Relaxed structures from a DFT study of interstitial H near the interface of Al2O3 on In0.5Ga0.5As(110)

They can include metastable forms and reference structures, such as a clean host or a free molecule. Learned potentials proposed many of the starting structures, and made any amorphous part.

A periodic cell (Al60As54Ga30H5In24O90, charge -1), relaxed in r2SCAN:
263
Lattice="11.849 0 0 0 12.4576 0 0.4713 -0.3127 30.4117" pbc="T T T"
As 1.729 4.235 0.202
As 1.684 8.35 0.192
As 7.347 8.419 0.203
As 1.693 0.119 0.291
As 7.697 0.001 0.435
As 7.638 4.375 0.488
Ga 3.14 6.308 0.537
Ga 8.85 6.599 0.659
Ga 8.859 10.267 0.696
Ga 2.77 10.423 0.845
Ga 2.866 2.213 0.896
Ga 9.407 2.751 0.911
H 8.761 0.73 1.278
In 0.17 0.039 2.435
In 0.33 4.279 2.429
In 0.252 8.366 2.399
In 6.098 0.009 2.508
As 10.444 6.306 2.537
In 6.066 8.341 2.483
In 6.049 4.271 2.606
As 4.47 10.426 2.618
As 10.433 10.399 2.592
As 4.546 2.127 2.664
As 4.44 6.306 2.653
As 10.568 2.2 2.91
As 1.73 0.049 4.605
As 7.671 0.042 4.64
As 1.776 4.226 4.64
Ga 9.069 6.296 4.634
As 1.74 8.352 4.598
As 7.679 8.357 4.586
Ga 9.059 10.428 4.648
Ga 3.117 2.122 4.698
As 7.688 4.219 4.663
Ga 3.136 6.301 4.708
Ga 3.098 10.434 4.673
Ga 9.013 2.128 4.803
In 0.157 0.032 6.695
In 6.083 0.033 6.724
In 0.15 4.18 6.696
In 6.08 4.194 6.74
As 10.406 6.259 6.725
In 0.149 8.339 6.672
In 6.103 8.336 6.685
As 4.489 10.408 6.715
As 10.404 10.416 6.721
As 4.482 2.11 6.771
As 10.405 2.103 6.828
As 4.49 6.272 6.765
As 1.746 0.015 8.787
As 7.667 0.019 8.825
Ga 3.103 2.099 8.833
As 1.733 4.17 8.799
As 7.675 4.163 8.832
Ga 9.047 6.239 8.807
Ga 3.097 6.25 8.795
As 1.731 8.325 8.769
As 7.691 8.318 8.78
Ga 3.112 10.393 8.762
Ga 9.04 10.407 8.78
Ga 9.037 2.089 8.872
As 4.48 6.216 10.836
In 6.082 8.282 10.848
As 4.503 10.369 10.794
As 10.383 10.385 10.848
In 6.062 0.012 10.902
In 12.001 0 10.869
As 4.461 2.075 10.92
As 10.391 2.075 10.941
In 6.074 4.142 10.91
In 12.005 4.138 10.898
As 10.405 6.218 10.897
In 11.995 8.31 10.861
As 1.78 -0.057 12.933
Ga 3.128 6.204 12.882
As 1.776 8.29 12.915
Ga 3.18 10.352 12.855
Ga 8.937 10.386 12.854
As 7.607 0.018 13.016
Ga 3.136 2.034 13.026
Ga 9.001 2.061 12.997
As 1.785 4.12 12.964
As 7.63 4.143 13.03
Ga 9.025 6.204 12.967
As 7.64 8.26 12.955
In 11.869 -0.103 14.868
As 10.278 10.303 14.868
As 4.6 10.407 14.863
As 10.469 2.056 14.997
In 12.058 4.108 15.047
As 4.394 6.178 14.989
As 10.461 6.19 15.008
In 6.02 8.227 15.034
In 11.974 8.349 14.958
In 6.016 4.099 15.134
As 4.467 2.01 15.17
In 6.252 0.008 15.309
Ga 2.627 6.45 16.696
Ga 3.069 10.338 16.74
As 1.619 -0.095 16.924
Ga 8.919 10.26 16.928
Ga 2.808 2.022 17.031
As 7.929 3.833 16.99
Ga 9.034 6.019 17.007
As 7.577 8.053 17.165
As 1.432 8.506 17.159
Ga 9.603 1.764 17.314
As 1.509 4.253 17.329
As 7.817 -0.02 17.449
H 4.053 10.494 17.971
H 7.169 4.003 18.289
O 3.595 6.592 18.336
O 10.323 9.952 18.285
O 10.833 2.782 18.462
O 3.396 1.407 18.907
O 9.979 5.508 18.859
O 10.459 0.446 19.049
O 4.978 4.01 19.145
Al 11.346 4.403 19.11
Al 10.97 11.303 19.214
Al 2.095 0.098 19.293
Al 3.785 5.228 19.406
Al 3.856 7.792 19.594
Al 7.028 8.394 19.616
O 5.149 8.978 19.575
Al 9.731 9.052 19.717
O 8.04 9.823 19.679
O 0.781 11.135 19.726
O 8.749 7.61 19.874
Al 11.158 1.778 19.982
Al 4.019 2.628 20.009
O 6.261 11.513 20.068
O 2.768 4.028 20.238
O 3.185 11.225 20.244
O 1.097 1.314 20.279
Al 8.989 5.975 20.25
Al 4.844 10.567 20.329
O 5.932 2.236 20.413
Al 6.24 3.951 20.403
O 0.694 5.636 20.404
O 2.286 8.305 20.354
O 7.339 5.329 20.537
O 4.508 6.441 20.536
Al 1.87 10.052 20.531
O 11.279 8.485 20.648
O 10.92 3.553 20.747
Al 6.306 0.616 20.779
O 10.061 10.689 20.763
Al 8.087 11.141 20.769
Al 0.774 7.333 20.895
O 8.036 0.462 21.133
O 6.678 7.886 21.387
Al 1.646 4.549 21.501
Al 5.926 6.256 21.615
O 10.653 1.137 21.709
O 3.537 2.087 21.689
Al 1.845 1.724 21.814
O 5.435 4.434 21.919
O 9.809 5.872 21.867
Al 11.169 9.893 21.974
O 5.224 0.346 22.085
O 1.175 9.903 22.148
O 4.963 10.13 22.099
Al 8.996 1.342 22.267
Al 10.18 4.137 22.251
O 7.746 10.412 22.389
O 1.119 3.141 22.529
Al 6.432 9.193 22.546
O 8.716 3.079 22.611
O 2.614 5.376 22.713
O 0.552 7.008 22.699
O 1.391 0.435 22.964
Al 4.805 1.897 23.025
Al 10.612 7.087 22.996
Al 11.443 0.36 23.086
O 5.189 6.52 23.184
O 10.403 8.814 23.161
O 11.022 11.173 23.301
Al 4.741 11.542 23.257
Al 4.311 4.955 23.351
O 8.927 0.367 23.745
O 11.105 4.324 23.723
Al 1.958 9.591 23.711
O 2.877 8.103 23.807
O 6.436 1.887 23.904
Al 1.945 6.547 23.917
Al 7.951 11.31 23.943
Al 7.574 3.224 24.128
O 4.255 3.346 24.061
O 3.199 10.812 24.128
O 4.054 0.663 24.159
O 6.103 8.676 24.175
O 6.259 11.63 24.19
Al 0.436 2.928 24.318
O 11.16 1.488 24.4
Al 4.503 7.576 24.404
Al 2.315 0.512 24.494
O 6.894 4.683 24.647
O 10.096 6.648 24.607
Al 10.706 9.962 24.598
O 3.57 5.95 24.912
O 0.671 9.574 24.887
O 8.856 10.185 24.935
O 2.037 2.184 24.962
Al 6.014 0.581 25.327
Al 9.469 1.194 25.304
Al 11.209 5.276 25.265
O 8.802 2.852 25.355
O 0.885 6.334 25.384
Al 3.668 2.724 25.601
O 12.067 3.79 25.858
Al 6.526 8.43 25.889
O 2.021 -0.265 26.025
O 7.719 0.417 26.026
Al 3.304 10.978 25.973
O 7.495 6.937 26.055
Al 9.245 6.971 26.139
O 4.809 8.065 26.125
O 5.01 1.755 26.344
Al 6.822 5.238 26.283
O 4.922 11.416 26.27
O 10.772 10.247 26.376
Al 3.748 5.53 26.648
O 2.534 9.597 26.747
Al 0.674 9.83 26.744
O 2.948 3.915 26.756
O 10.191 5.623 26.756
Al 8.944 10.021 26.756
O 10.062 1.385 26.945
O 7.101 9.748 26.889
O 5.341 5.338 27.075
Al 1.16 6.731 27.142
Al 8.971 2.984 27.166
Al 1.265 3.584 27.271
O 9.419 8.306 27.261
O 2.877 6.883 27.443
O 7.71 4.26 27.483
Al 3.726 8.486 27.508
O 12.126 8.185 27.572
Al 5.741 10.684 27.662
Al 1.707 0.249 27.849
Al 7.936 0.281 27.843
O 0.893 1.92 27.866
O 0.611 11.251 27.926
O 9.056 11.359 27.911
O 0.709 5.202 27.964
Al 4.938 1.164 28.092
O 3.371 0.491 28.181
O 6.237 -0.172 28.271
O 8.009 1.969 28.312
O 10.354 3.485 28.26
Al 11.027 1.788 28.425
Al 10.816 5.162 28.351
O 4.718 9.534 28.446
Al 10.63 8.195 28.608
Al 10.77 11.316 28.621
Al 6.921 3.283 28.86
O 5.396 2.526 29.052
O 10.835 0.39 29.388
O 10.466 6.561 29.353
O 10.563 9.733 29.464
H 4.71 6.009 29.825
H 11.08 2.621 30.301

A periodic cell (Al60As54Ga30H5In24O90, charge -1), relaxed in r2SCAN:
263
Lattice="11.849 0 0 0 12.4576 0 0.4713 -0.3127 30.4117" pbc="T T T"
As 7.684 7.896 0.105
As 1.662 3.92 0.235
As 1.682 8.021 0.226
As 1.671 12.202 0.337
Ga 3.126 5.957 0.53
Ga 9.125 1.683 0.618
As 7.753 3.817 0.564
Ga 9.061 9.889 0.597
Ga 9.001 5.94 0.83
As 7.767 12.061 0.8
Ga 2.736 1.871 0.935
Ga 2.773 10.089 0.891
H 8.538 12.056 2.103
In 6.215 7.955 2.341
In 0.274 3.892 2.449
In 0.288 8.004 2.442
In 0.211 12.145 2.514
As 10.507 1.806 2.643
In 6.078 3.899 2.588
As 4.499 5.973 2.604
As 4.51 9.99 2.62
As 10.483 10.04 2.611
As 4.447 1.86 2.688
As 10.507 5.948 2.737
In 5.883 12.174 2.696
As 1.757 3.906 4.646
As 1.769 8.014 4.63
As 7.665 8.033 4.575
Ga 9.027 10.105 4.63
Ga 9.033 1.808 4.663
As 7.689 3.895 4.67
Ga 3.172 5.966 4.675
Ga 9.059 5.981 4.729
Ga 3.132 10.078 4.702
As 1.769 12.167 4.653
As 7.633 12.193 4.682
Ga 3.088 1.823 4.756
As 10.395 1.819 6.745
In 0.138 3.906 6.703
In 6.087 3.897 6.748
In 6.083 8.049 6.679
In 0.136 8.06 6.675
As 10.381 10.136 6.706
In 0.147 12.2 6.708
As 4.47 1.83 6.808
As 4.487 5.972 6.758
As 10.394 5.982 6.797
As 4.486 10.127 6.769
In 6.073 12.214 6.786
Ga 9.037 1.846 8.834
Ga 3.065 1.858 8.848
As 1.699 3.927 8.818
As 7.668 3.915 8.845
Ga 3.079 5.999 8.787
As 1.715 8.079 8.771
As 7.663 8.075 8.785
Ga 3.086 10.151 8.812
Ga 9.023 10.156 8.776
As 1.716 12.227 8.814
Ga 9.024 6.001 8.851
As 7.663 12.234 8.86
As 4.463 6.01 10.827
In 11.965 8.105 10.847
As 4.417 1.871 10.925
As 10.356 1.862 10.944
In 6.04 3.921 10.902
In 11.966 3.932 10.918
As 10.369 6.016 10.93
In 6.05 8.089 10.855
As 4.466 10.169 10.867
As 10.351 10.179 10.852
In 11.972 12.248 10.898
In 6.025 12.273 10.915
Ga 3.111 6.038 12.873
As 1.747 8.118 12.894
Ga 8.885 10.239 12.85
Ga 3.097 1.886 13.03
Ga 8.959 1.88 13.021
As 1.748 3.971 12.98
As 7.568 3.952 13.033
Ga 8.935 6.013 12.957
As 7.595 8.105 12.968
Ga 3.146 10.186 12.952
As 1.759 12.242 12.963
As 7.533 12.304 13.044
In 11.802 8.141 14.797
As 10.253 10.207 14.839
In 11.877 12.236 14.917
As 10.462 1.93 15.017
As 10.321 6.01 14.989
As 4.36 6.074 14.991
In 12.016 4.01 15.065
In 6.008 8.109 15.075
As 4.491 10.232 15.052
As 4.444 1.918 15.158
In 5.994 4.005 15.168
In 6.169 -0.118 15.349
Ga 2.551 6.37 16.657
Ga 2.738 9.97 16.764
Ga 8.928 10.255 16.911
Ga 2.817 2.002 17.017
As 7.907 3.8 17.027
As 1.682 12.261 16.96
Ga 8.97 6.015 17.062
As 1.056 8.222 17.071
As 7.568 8.067 17.206
Ga 9.6 1.739 17.344
As 1.478 4.201 17.335
As 7.801 -0.054 17.418
H 3.439 9.556 18.223
H 7.154 3.872 18.342
O 3.536 6.747 18.251
O 10.34 10.061 18.288
O 10.762 2.919 18.465
O 3.401 1.546 18.908
O 9.926 5.631 18.87
O 10.485 0.578 18.957
O 4.944 4.22 19.108
Al 11.295 4.53 19.114
Al 10.986 11.429 19.191
Al 2.105 0.222 19.3
Al 3.784 5.472 19.411
Al 3.82 8.092 19.378
Al 7.039 8.554 19.648
O 5.242 9.175 19.561
Al 9.733 9.214 19.744
O 8.047 9.986 19.698
O 0.786 11.289 19.755
Al 11.147 1.922 19.945
O 8.758 7.776 19.892
Al 3.994 2.84 19.967
O 6.273 11.708 20.056
O 1.093 1.473 20.233
O 2.757 4.254 20.223
O 3.221 11.354 20.199
Al 8.971 6.146 20.279
O 2.245 8.461 20.315
Al 4.892 10.723 20.347
O 5.918 2.453 20.401
Al 6.206 4.174 20.366
O 0.643 5.82 20.413
O 4.5 6.747 20.44
O 7.315 5.525 20.525
Al 1.884 10.197 20.532
Al 6.31 0.825 20.732
O 10.892 3.718 20.747
O 11.257 8.661 20.694
O 10.069 10.871 20.751
Al 8.093 11.328 20.766
Al 0.754 7.508 20.93
O 8.04 0.672 21.085
O 6.701 8.074 21.429
Al 1.618 4.752 21.483
O 10.646 1.29 21.634
Al 5.85 6.494 21.586
O 3.532 2.291 21.651
Al 1.847 1.912 21.755
O 5.345 4.684 21.849
O 9.783 6.062 21.902
O 5.216 0.553 22.031
Al 11.154 10.058 21.995
O 1.175 10.084 22.144
O 4.987 10.302 22.093
Al 9.001 1.548 22.223
Al 10.183 4.335 22.254
O 7.763 10.633 22.404
O 1.107 3.315 22.469
O 8.737 3.27 22.643
Al 6.47 9.391 22.579
O 2.53 5.581 22.733
O 0.51 7.193 22.748
O 1.41 0.614 22.906
Al 11.456 0.539 23.013
Al 4.827 2.113 22.97
Al 10.583 7.258 23.082
O 5.122 6.716 23.177
O 10.413 8.998 23.237
Al 4.746 11.742 23.182
Al 4.223 5.171 23.306
O 10.987 11.376 23.268
O 8.946 0.593 23.698
O 11.135 4.529 23.703
Al 1.956 9.821 23.706
O 6.447 2.083 23.873
O 2.805 8.306 23.855
O 4.284 3.561 24.006
Al 1.857 6.737 24.016
Al 7.938 11.572 23.972
O 4.084 0.876 24.126
O 3.235 11.031 24.072
O 6.223 11.805 24.133
Al 0.455 3.128 24.241
Al 7.614 3.381 24.177
O 6.101 8.842 24.187
O 11.189 1.696 24.301
Al 2.337 0.733 24.426
Al 4.443 7.769 24.406
Al 10.689 10.218 24.627
O 10.065 6.772 24.69
O 6.953 4.818 24.772
O 2.066 2.399 24.889
O 3.481 6.154 24.911
O 0.676 9.982 24.868
O 8.859 10.443 24.941
Al 9.558 1.368 25.249
Al 5.954 0.744 25.277
Al 11.18 5.393 25.314
O 8.885 3.014 25.411
Al 3.711 2.938 25.543
O 0.787 6.5 25.514
O 12.042 3.887 25.82
O 7.69 0.53 25.875
Al 6.485 8.598 25.907
Al 3.404 11.228 25.89
O 2.103 -0.027 25.981
O 7.444 7.113 26.125
O 4.752 8.286 26.108
Al 9.194 7.023 26.219
O 5.001 1.942 26.32
O 4.991 11.691 26.278
Al 6.706 5.461 26.356
O 10.754 10.538 26.434
O 2.974 4.071 26.702
Al 3.599 5.767 26.661
O 2.604 9.947 26.717
Al 8.901 10.229 26.739
Al 0.754 10.256 26.677
O 10.214 1.06 26.817
O 9.954 5.45 26.759
O 7.081 9.924 26.885
Al 8.963 3.574 27.119
O 5.205 5.629 27.056
O 9.447 8.506 27.128
Al 1.31 3.691 27.166
Al 0.967 6.956 27.446
O 0.509 8.699 27.437
O 2.766 7.13 27.474
Al 3.663 8.716 27.477
Al 7.962 0.51 27.631
O 7.579 4.561 27.631
Al 1.795 0.473 27.749
Al 5.762 10.89 27.685
O 0.923 2.046 27.773
O 0.561 11.652 27.908
O 0.826 5.166 27.977
O 8.937 11.524 27.989
Al 4.963 1.336 28.068
Al 11.029 1.866 28.121
O 8.103 2.201 28.053
O 10.412 3.502 28.203
O 6.314 0.044 28.265
O 3.401 0.665 28.272
Al 10.816 8.603 28.285
O 4.716 9.722 28.425
Al 10.948 5.214 28.467
O 11.181 6.946 28.527
Al 10.685 11.603 28.531
Al 6.976 3.358 28.885
O 5.44 2.663 29.032
O 10.659 0.753 29.441
O 10.604 9.976 29.363
H 4.66 5.654 29.791
H 10.641 5.15 30.115

A periodic cell (Al60As54Ga30H5In24O90, charge -1), relaxed in r2SCAN:
263
Lattice="11.849 0 0 0 12.4576 0 0.4713 -0.3127 30.4117" pbc="T T T"
As 1.677 4.285 0.185
As 1.652 8.398 0.172
As 7.34 8.477 0.164
As 1.658 0.183 0.292
As 7.62 4.389 0.464
Ga 3.101 6.354 0.516
Ga 8.813 6.605 0.626
Ga 8.964 10.241 0.602
As 7.97 0.17 0.79
Ga 9.135 2.456 0.822
Ga 2.728 10.481 0.82
Ga 2.826 2.275 0.877
H 8.749 0.074 2.076
In 0.123 0.117 2.433
In 0.251 4.301 2.399
In 0.249 8.376 2.398
In 6.052 8.401 2.45
As 10.405 6.349 2.516
In 5.987 0.126 2.553
In 6.038 4.355 2.569
As 4.411 6.374 2.629
As 10.45 10.417 2.575
As 4.443 10.482 2.581
As 4.485 2.245 2.661
As 10.487 2.26 2.822
As 1.704 0.101 4.589
As 1.726 4.283 4.609
As 7.66 4.258 4.642
Ga 9.04 6.333 4.614
As 1.729 8.397 4.594
As 7.648 8.397 4.565
Ga 9.016 10.471 4.613
As 7.615 0.088 4.658
Ga 3.067 2.188 4.701
Ga 3.113 6.342 4.692
Ga 3.077 10.489 4.652
Ga 9 2.167 4.759
In 0.13 0.077 6.68
In 0.121 4.226 6.678
In 6.06 4.232 6.721
As 4.466 6.308 6.75
As 10.377 6.305 6.709
In 0.117 8.388 6.656
In 6.073 8.376 6.668
As 4.459 10.448 6.705
As 10.369 10.464 6.692
In 6.051 0.073 6.751
As 10.377 2.146 6.799
As 4.452 2.154 6.763
As 1.718 0.05 8.776
As 7.645 0.057 8.835
Ga 3.074 2.136 8.824
Ga 9.017 2.127 8.85
As 1.705 4.207 8.785
As 7.652 4.2 8.817
Ga 3.071 6.286 8.779
Ga 9.021 6.278 8.792
As 1.701 8.36 8.756
As 7.663 8.356 8.764
Ga 3.081 10.427 8.751
Ga 9.015 10.444 8.764
As 4.455 6.249 10.823
In 6.059 8.314 10.836
As 4.477 10.4 10.785
As 10.358 10.415 10.839
In 6.037 0.042 10.907
In 11.977 0.029 10.861
As 4.436 2.105 10.912
As 10.37 2.106 10.921
In 6.049 4.174 10.893
In 11.982 4.17 10.887
As 10.38 6.249 10.885
In 11.972 8.341 10.852
As 1.756 -0.033 12.927
Ga 3.107 6.231 12.873
As 1.754 8.316 12.908
As 7.616 8.283 12.947
Ga 3.159 10.377 12.85
Ga 8.916 10.408 12.851
As 7.586 0.041 13.018
Ga 3.114 2.056 13.018
Ga 8.977 2.085 12.974
As 1.766 4.146 12.954
As 7.606 4.167 13.014
Ga 9.002 6.228 12.955
In 11.848 -0.087 14.865
As 10.257 10.319 14.871
As 4.581 10.426 14.861
As 10.45 2.077 14.968
In 12.04 4.127 15.035
As 4.371 6.197 14.984
As 10.443 6.21 14.997
In 6.002 8.246 15.032
In 11.958 8.368 14.956
In 5.987 4.115 15.113
As 4.446 2.02 15.165
In 6.239 0.023 15.316
Ga 2.605 6.451 16.697
Ga 3.052 10.341 16.74
As 1.594 -0.098 16.927
Ga 8.914 10.272 16.945
Ga 2.789 2.015 17.028
As 7.903 3.863 16.967
Ga 9.02 6.04 16.996
As 7.563 8.072 17.164
As 1.415 8.509 17.161
Ga 9.555 1.812 17.268
As 1.487 4.248 17.322
As 7.81 0 17.459
H 4.035 10.5 17.973
H 7.152 4.013 18.273
O 3.574 6.585 18.338
O 10.312 9.941 18.309
O 10.804 2.761 18.444
O 9.967 5.498 18.847
O 3.389 1.393 18.902
O 10.443 0.419 19.081
O 4.974 4 19.141
Al 11.325 4.382 19.087
Al 10.964 11.287 19.242
Al 2.087 0.084 19.293
Al 3.781 5.218 19.402
Al 3.841 7.784 19.597
Al 7.018 8.388 19.62
O 5.138 8.966 19.575
Al 9.722 9.039 19.739
O 8.035 9.812 19.705
O 0.779 11.118 19.743
O 8.736 7.596 19.866
Al 11.145 1.762 19.971
Al 4.013 2.616 20.002
O 6.258 11.495 20.074
O 2.763 4.016 20.226
Al 8.982 5.962 20.243
O 1.09 1.304 20.273
Al 4.838 10.554 20.332
O 3.179 11.216 20.259
O 5.925 2.223 20.412
Al 6.233 3.94 20.403
O 0.692 5.631 20.407
O 2.274 8.301 20.366
O 7.332 5.316 20.535
O 4.503 6.432 20.531
Al 1.865 10.047 20.563
O 10.91 3.541 20.729
O 11.254 8.463 20.69
Al 6.298 0.601 20.776
O 10.057 10.673 20.797
Al 8.087 11.126 20.798
Al 0.766 7.322 20.905
O 8.026 0.448 21.14
O 6.672 7.878 21.393
Al 1.642 4.538 21.49
Al 5.918 6.246 21.614
O 10.654 1.133 21.713
O 3.532 2.079 21.683
Al 1.841 1.711 21.805
O 5.426 4.424 21.916
O 9.807 5.864 21.856
Al 11.155 9.88 22.016
O 5.203 0.328 22.074
O 4.955 10.108 22.1
Al 10.177 4.127 22.238
O 1.163 9.892 22.178
Al 8.994 1.335 22.259
O 7.75 10.398 22.42
O 1.117 3.129 22.516
O 8.711 3.07 22.603
Al 6.429 9.183 22.558
O 2.608 5.363 22.705
O 0.546 7 22.707
O 1.393 0.423 22.959
Al 4.798 1.886 23.015
Al 10.604 7.087 22.99
Al 11.447 0.353 23.084
O 5.174 6.508 23.181
O 10.4 8.813 23.22
Al 4.727 11.523 23.245
Al 4.303 4.938 23.348
O 11.027 11.172 23.34
O 8.931 0.363 23.737
O 11.105 4.297 23.708
Al 1.942 9.581 23.747
O 2.86 8.091 23.828
O 6.427 1.871 23.885
Al 1.936 6.527 23.912
Al 7.941 11.32 23.973
Al 7.566 3.204 24.118
O 4.25 3.33 24.059
O 3.186 10.811 24.137
O 4.064 0.649 24.167
O 6.095 8.655 24.184
O 6.239 11.604 24.178
Al 0.445 2.916 24.305
O 11.166 1.477 24.401
Al 4.489 7.553 24.408
Al 2.316 0.49 24.496
O 6.879 4.66 24.639
O 10.076 6.602 24.582
Al 10.705 9.99 24.661
O 2.038 2.167 24.945
O 3.559 5.924 24.909
O 0.642 9.567 24.927
O 8.881 10.219 24.98
Al 5.961 0.557 25.308
Al 9.49 1.202 25.275
O 8.798 2.841 25.349
Al 11.198 5.245 25.25
O 0.874 6.305 25.372
Al 3.66 2.708 25.6
O 12.062 3.765 25.846
Al 6.512 8.385 25.893
O 2.026 -0.268 26.035
O 7.681 0.396 25.975
Al 3.313 10.985 25.995
O 7.483 6.897 26.056
Al 9.231 6.93 26.106
O 4.811 8.005 26.133
Al 6.808 5.199 26.279
O 4.939 11.421 26.281
O 5 1.742 26.351
O 10.784 10.323 26.496
Al 3.74 5.5 26.647
O 10.181 5.597 26.74
O 2.574 9.549 26.698
O 2.931 3.892 26.754
Al 0.732 9.783 26.765
Al 8.892 9.997 26.787
O 10.008 1.33 26.946
O 7.077 9.707 26.887
O 5.33 5.291 27.076
Al 1.16 6.686 27.126
Al 8.956 2.952 27.168
O 9.432 8.287 27.196
Al 1.247 3.549 27.269
O 2.871 6.851 27.444
O 7.695 4.219 27.473
O 12.132 8.145 27.541
Al 3.735 8.45 27.507
Al 5.746 10.675 27.679
Al 7.936 0.28 27.752
Al 1.71 0.216 27.913
O 0.884 1.892 27.869
O 0.694 5.174 27.952
O 0.74 11.143 27.953
O 8.972 11.323 27.95
Al 4.944 1.136 28.1
O 3.393 0.43 28.187
O 10.358 3.452 28.22
O 6.269 -0.188 28.299
O 8 1.934 28.336
Al 10.802 5.127 28.334
Al 11.009 1.738 28.447
O 4.711 9.52 28.438
Al 10.804 11.217 28.41
Al 10.63 8.147 28.556
Al 6.904 3.271 28.869
O 5.383 2.501 29.062
O 10.925 0.24 29.245
O 10.444 6.535 29.322
O 10.564 9.691 29.384
H 4.671 6.045 29.803
H 10.827 2.398 30.219
